Simulation summary

DFT (r2SCAN) run on Zr5CdPb3 (P63/mcm) finished: cell volume per atom = 23 Å³ per atom
PET-OMAD-S (machine-learned potential) run on Sc2HfGe2 (P4/mbm) (remark: without LO-TO splitting) finished: highest phonon wavenumber at q = 0 (without LO–TO splitting) = 263 cm⁻¹
DFT-LDA run on GaTi₂C (R3̄m, no. 166), neutral native C interstitial, 64-atom cell finished: DOS within ~0.4 eV of EF = 0.419 states/eV per atom
hybrid DFT (HSE06) run on RuTi₃ (Cmcm, no. 63), (010) surface, 17.7 Å film finished: electron work function = 4.1 eV